DFT results

According to rev-vdW-DF2 with HSE06 band edges, P on the S site (PS) in ordered GeSe0.75S0.25 in P-1, #2 (ordered alloy, chemical potentials referenced to the elemental phases) (remark: not checked against measurements) has an E_form (EF at midgap) of 0.95 eV and an equilibrium charge state for a mid-gap Fermi level of -1 e.

At the rev-vdW-DF2 with HSE06 band edges level, La on the Ga site (LaGa) in ordered Ga0.875Al0.125As in F-43m, #216 (chemically ordered alloy, 4a site, 4 As neighbors, mean bond length 2.46 Å, elemental reservoirs) (remark: not converged with the cell's size; not checked against measurements) shows an E_form (EF at midgap) of 0.35 eV and an equilibrium charge state for a mid-gap Fermi level of 0.00 e.

According to HSE06 hybrid DFT, Sr on the Ge site (SrGe) in orthorhombic germanium selenide (chemical potentials referenced to the elemental phases) (remark: not checked against measurements) has an E_form (EF at midgap) of -3.54 eV, an equilibrium charge state for a mid-gap Fermi level of 0.00 e and an E_form at the VBM (q = 0) of -3.54 eV.

According to rev-vdW-DF2 with HSE06 band edges, interstitial Cr in rock-salt PbSe in Fm-3m (with the pure elements as reservoirs) (remark: a lower state may be missing; not checked against measurements) has an E_form (EF at midgap) of 1.47 eV and an equilibrium charge state for a mid-gap Fermi level of 1 e.

At the HSE06 hybrid DFT level, Au on the Zn site (AuZn) in ordered Mg0.125Zn0.875Se in F-43m, #216 (ordered alloy, 4-fold Se-coordinated 4b site, mean host bond length 2.47 Å, pure-element chemical potentials) (remark: not checked against measurements) shows an E_form (EF at midgap) of 2.41 eV, an equilibrium charge state for a mid-gap Fermi level of -1 e, an E_form at the VBM (q = +1) of 2.64 eV, an E_form at the VBM (q = 0) of 2.79 eV and an E_form at the VBM (q = -1) of 3.66 eV.

At the r2SCAN with HSE06 band edges level, Mg on the Bi site (MgBi) in ferroelectric strontium bismuth tantalate (chemical potentials referenced to the elemental phases) (remark: not checked against measurements) shows an E_form (EF at midgap) of -1.85 eV and an equilibrium charge state for a mid-gap Fermi level of -1 e.

At the rev-vdW-DF2 with HSE06 band edges level, I on the Se site (ISe) in arsenic selenide in C2/m, #12 (4i Wyckoff site, 3 As neighbours, mean distance 2.58 Å, chemical potentials set to the elemental phases) (remark: not converged with the cell's size; not checked against measurements) shows an E_form (EF at midgap) of 0.16 eV and an equilibrium charge state for a mid-gap Fermi level of 1 e.

According to r2SCAN with HSE06 band edges, interstitial Ag (Ag_i) in zinc selenide (chemical potentials referenced to the elemental phases) (remark: a lower state may be missing; not checked against measurements) has an E_form (EF at midgap) of 1.59 eV and an equilibrium charge state for a mid-gap Fermi level of 1 e.